First-principles data

PET-MAD-S 1.6 (machine-learned potential) predicts that Rh₂Pd₇(101̄0) in P3̄1m (8.2 Å film) has a surface energy of 2.07 J/m2.

r2SCAN meta-GGA gives the (100) surface of In2Ga2S5Se in C2 (9.3 Å film) (remark: doubtful: the cells may differ in a second way, such as a distortion that only some of them made, so their differences needn't come from the stated change) a surface energy of 0.05 J/m2.